Simulation summary

Within r2SCAN+D3(BJ), HfSeTe (P3m1) (+2.4% [11-20] uniaxial strain) is found to have an average transverse strain of -0.458 %. Ruddlesden-Popper Ba2SnO4 (I4/mmm) (+1% uniaxial strain along [110]) was studied in r2SCAN meta-GGA, where its average transverse strain equals -0.236 %. Within r2SCAN meta-GGA, RuIn3 (P42/mnm) (+0.8% uniaxial strain along [110]) is found to have an average transverse strain of -0.242 %. Ga2Al2N3P (P3m1) (+2.4% [1-100] uniaxial strain) was studied in DFT (PBEsol), where its average transverse strain equals -0.606 %. Within r2SCAN meta-GGA, LiNbO3-type ZnSnO3 (R3c) (+2.25% uniaxial strain along [0001]) is found to have an average transverse strain of -0.578 %. dhcp palladium (+0.8% [11-20] uniaxial strain) was studied in r2SCAN meta-GGA, where its average transverse strain equals -0.346 %. Within r2SCAN meta-GGA, ordered Ga0.5Al0.5N (R-3m) (+0.75% [0001] uniaxial strain) is found to have an average transverse strain of -0.080 %. RbMgH2F (P4/mmm) (+0.75% uniaxial strain along [110]) was studied in r2SCAN meta-GGA, where its average transverse strain equals -0.089 %. Within r2SCAN meta-GGA, Ta4W (R-3m) (-4.5% uniaxial strain along [11-20]) is found to have an average transverse strain of 1.770 %. Within r2SCAN meta-GGA, InGa2N3 (I-4m2) (-1.5% [001] uniaxial strain) is found to have an average transverse strain of 0.569 %. Within r2SCAN meta-GGA, Mg4RhPd2Au (R-3m) (+1% [0001] uniaxial strain) is found to have an average transverse strain of -0.238 %. Within r2SCAN meta-GGA, YAlN2 (P3m1) (+1.5% [1-100] uniaxial strain) is found to have an average transverse strain of -0.469 %.